Computed values

Formula	Symmetry	Case	Theory	Remark	Result
PtFeNi6	Fm-3m	-	DFT (PBEsol)	-	electronic density of states near the Fermi level (within about 0.2 eV) 1.146 states/eV per atom; spin polarization ratio near the Fermi energy -68.21 %; highest spin moment of any atom 2.966 μ_B
InBAsSb	R3m, #160	at 3 GPa	rSCAN	-	electronic density of states near the Fermi level (within about 0.2 eV) 0.304 states/eV per atom; ⟨v_F⟩ 9.898 10⁵ m/s
cotunnite-type calcium dihydride	-	+6.75% shear strain between [001] and [100]	PBE0@PBE	-	theoretical E_g (direct) 5.586 eV
TaAl	P4/mmm, #123	-	PET-MAD-S 1.6 (machine-learned potential)	without LO-TO splitting	highest-frequency Γ mode without LO–TO splitting 288 1/cm
ZrNb3C2N2	Pm, #6	-	MACE-MPA-0 (machine-learned potential)	-	lowest Γ-point phonon frequency excluding acoustic modes (imaginary reported as negative) 119.3 1/cm
TiSTe	P-6m2, #187	-	rVV10	-	theoretical E_gap 0.0 eV
AgNaBeF4	P6_3, #173	-	DFT (PBEsol)	-	formation energy per atom -2.3 eV per atom
BaSrZr2O6	P4/mmm	-	MACE-MPA-0 (machine-learned potential)	without LO-TO splitting	highest-frequency Γ mode without LO–TO splitting 751 1/cm